GGA-PBE run on orthorhombic FeCoPtNi intermetallic (Pmmm), +1.6% uniaxial strain along [001] finished: near-Fermi-level density of states (DOS, window half-width ≈ 0.2 eV) = 0.664 states/eV per atom, spin polarisation of the electronic states near the Fermi level = -40.06 %, largest single-site spin moment (m_max) = 2.842 μB
optB88-vdW run on orthorhombic tantalum titanium silicide TaTiSi4 (F222) finished: near-Fermi-level density of states (DOS, window half-width ≈ 0.2 eV) = 0.264 states/eV per atom
GGA-PBEsol run on hexagonal NbN (niobium(III) nitride) (P63mc) finished: near-Fermi-level density of states (DOS, window half-width ≈ 0.2 eV) = 0.291 states/eV per atom, mean magnitude of the group velocity on the Fermi surface = 3.251 10⁵ m/s, ΔE relative to the B1 phase = 288.8 meV atom⁻¹
r2SCAN+rVV10 run on tetragonal LaAl4 intermetallic (I4/mmm) finished: near-Fermi-level density of states (DOS, window half-width ≈ 0.2 eV) = 0.473 states/eV per atom
GGA-PBEsol run on hexagonal Ti2GeO3 (P-6m2) finished: near-Fermi-level density of states (DOS, window half-width ≈ 0.2 eV) = 0.655 states/eV per atom
optB88-vdW run on orthorhombic iridium nickel silicide IrNiSi2 (Pmm2), +1% biaxial strain in the (001) plane finished: near-Fermi-level density of states (DOS, window half-width ≈ 0.2 eV) = 0.287 states/eV per atom, mean magnitude of the group velocity on the Fermi surface = 5.430 10⁵ m/s
vdW-DF run on trigonal SnGe2C (P3m1) finished: near-Fermi-level density of states (DOS, window half-width ≈ 0.2 eV) = 0.459 states/eV per atom, mean magnitude of the group velocity on the Fermi surface = 5.605 10⁵ m/s, c11 = 130.1 GPa, c12 = 43.53 GPa, c13 = 4.43 GPa, c33 = 40.64 GPa
GGA-PBE run on orthorhombic Ti2ZnSn intermetallic (Pmmm) finished: near-Fermi-level density of states (DOS, window half-width ≈ 0.2 eV) = 0.759 states/eV per atom, mean magnitude of the group velocity on the Fermi surface = 3.246 10⁵ m/s, VRH shear modulus G = 57.30 GPa, VRH Young's modulus = 145.7 GPa, ν_H = 0.272, longitudinal wave velocity of the polycrystalline aggregate = 5.255 km s⁻¹
GGA-PBEsol run on trigonal TiAl (titanium monoaluminide) (P3m1) finished: near-Fermi-level density of states (DOS, window half-width ≈ 0.2 eV) = 0.864 states/eV per atom
GGA-PBEsol run on AlAgO3 (Pm-3m) finished: near-Fermi-level density of states (DOS, window half-width ≈ 0.2 eV) = 0.231 states/eV per atom
r²SCAN run on Mg2Ni3Ga (R-3m) finished: near-Fermi-level density of states (DOS, window half-width ≈ 0.2 eV) = 0.432 states/eV per atom
GGA-PBEsol run on trigonal SnSi4C3Ge2 (P3m1), at 5 GPa finished: near-Fermi-level density of states (DOS, window half-width ≈ 0.2 eV) = 0.156 states/eV per atom
GGA-PBEsol run on cubic Fe2RuCd intermetallic (Fm-3m) finished: near-Fermi-level density of states (DOS, window half-width ≈ 0.2 eV) = 1.279 states/eV per atom, mean magnitude of the group velocity on the Fermi surface = 1.873 10⁵ m/s, spin polarisation of the electronic states near the Fermi level = -57.88 %, largest single-site spin moment (m_max) = 2.734 μB
GGA-PBE run on tetragonal LaIn2Sn intermetallic (P4/mmm) (remark: doubtful: the k-mesh, or the interpolation on it, may be too coarse) finished: near-Fermi-level density of states (DOS, window half-width ≈ 0.2 eV) = 0.654 states/eV per atom, mean magnitude of the group velocity on the Fermi surface = 4.830 10⁵ m/s
rVV10 run on rhombohedral VTaCN (R3m) finished: near-Fermi-level density of states (DOS, window half-width ≈ 0.2 eV) = 0.426 states/eV per atom, mean magnitude of the group velocity on the Fermi surface = 4.607 10⁵ m/s
r2SCAN+rVV10 run on ReSTe (R3m) finished: near-Fermi-level density of states (DOS, window half-width ≈ 0.2 eV) = 0.799 states/eV per atom, mean magnitude of the group velocity on the Fermi surface = 2.849 10⁵ m/s
GGA-PBE run on orthorhombic TiSi (titanium monosilicide) (Cmmm), +2% uniaxial strain along [001], other dimensions held finished: near-Fermi-level density of states (DOS, window half-width ≈ 0.2 eV) = 0.570 states/eV per atom, mean magnitude of the group velocity on the Fermi surface = 4.629 10⁵ m/s
r2SCAN+rVV10 run on orthorhombic CuSe (cupric selenide) (Pmmn) finished: near-Fermi-level density of states (DOS, window half-width ≈ 0.2 eV) = 0.441 states/eV per atom, mean magnitude of the group velocity on the Fermi surface = 5.288 10⁵ m/s
LDA run on tetragonal WP2 (tungsten diphosphide) (I4/mmm), on the lattice of WAs2 finished: near-Fermi-level density of states (DOS, window half-width ≈ 0.2 eV) = 0.676 states/eV per atom, mean magnitude of the group velocity on the Fermi surface = 5.114 10⁵ m/s
GGA-PBE run on NbC (P-6m2) finished: near-Fermi-level density of states (DOS, window half-width ≈ 0.2 eV) = 0.834 states/eV per atom, mean magnitude of the group velocity on the Fermi surface = 3.597 10⁵ m/s, direction-averaged Drude plasma frequency = 5.347 eV, intraband plasma energy for polarisation parallel to the basal plane = 5.521 eV, intraband plasma frequency ω_p (E ∥ c) = 4.981 eV, (ρλ)_avg over directions = 7.120 10⁻¹⁶ Ω m²
PW91 run on cubic Ni3Pt intermetallic (Pm-3m), on the lattice of Ni3Fe finished: near-Fermi-level density of states (DOS, window half-width ≈ 0.2 eV) = 1.563 states/eV per atom, spin polarisation of the electronic states near the Fermi level = -47.84 %, largest single-site spin moment (m_max) = 0.546 μB
r²SCAN run on HfZr2Nb2N5 (R3m), +0.5% uniaxial strain along [0001] finished: near-Fermi-level density of states (DOS, window half-width ≈ 0.2 eV) = 0.339 states/eV per atom, energy relative to the unstrained structure = 0.235 meV atom⁻¹, stress along the uniaxial loading direction (positive for tension) = 1.494 GPa
GGA-PBE run on tetragonal lanthanum hafnium nitride LaHfN2 (P4/mmm) finished: near-Fermi-level density of states (DOS, window half-width ≈ 0.2 eV) = 0.256 states/eV per atom, mean magnitude of the group velocity on the Fermi surface = 7.674 10⁵ m/s
PBE+SOC run on monoclinic PtAgCu3 intermetallic (Cm) finished: near-Fermi-level density of states (DOS, window half-width ≈ 0.2 eV) = 0.357 states/eV per atom
GGA-PBEsol run on trigonal Ni2NBr (P3m1), at 15 GPa finished: near-Fermi-level density of states (DOS, window half-width ≈ 0.2 eV) = 0.929 states/eV per atom
vdW-DF2 run on hexagonal titanium zinc lead carbide Ti4ZnPbC2 (P-6m2) finished: near-Fermi-level density of states (DOS, window half-width ≈ 0.2 eV) = 0.571 states/eV per atom
rVV10 run on tetragonal copper cadmium tin oxide Cu2CdSnO4 (P4mm) finished: near-Fermi-level density of states (DOS, window half-width ≈ 0.2 eV) = 0.304 states/eV per atom, spin polarisation of the electronic states near the Fermi level = -9.02 %
PBE+D3(BJ) run on MoVS2Se2 (P3m1), +3% biaxial strain in the (0001) plane (remark: doubtful: the average over energy may be far from the value at the Fermi level itself, and can even change the other way) finished: near-Fermi-level density of states (DOS, window half-width ≈ 0.2 eV) = 0.300 states/eV per atom, spin polarisation of the electronic states near the Fermi level = -55.88 %
vdW-DF-C09 run on orthorhombic NiAsSe (Immm) finished: near-Fermi-level density of states (DOS, window half-width ≈ 0.2 eV) = 0.438 states/eV per atom
SCAN run on rhombohedral SnSTe (R3m) finished: near-Fermi-level density of states (DOS, window half-width ≈ 0.2 eV) = 0.619 states/eV per atom, mean magnitude of the group velocity on the Fermi surface = 5.880 10⁵ m/s
LDA run on cubic CdPd intermetallic (Pm-3m) finished: near-Fermi-level density of states (DOS, window half-width ≈ 0.2 eV) = 0.378 states/eV per atom, mean magnitude of the group velocity on the Fermi surface = 8.335 10⁵ m/s, c11 = 156.2 GPa, c12 = 158.1 GPa, c44 = 89.63 GPa
r2SCAN+D3(BJ) run on cubic AuBr (aurous bromide) (Fm-3m) finished: near-Fermi-level density of states (DOS, window half-width ≈ 0.2 eV) = 0.276 states/eV per atom, mean magnitude of the group velocity on the Fermi surface = 4.071 10⁵ m/s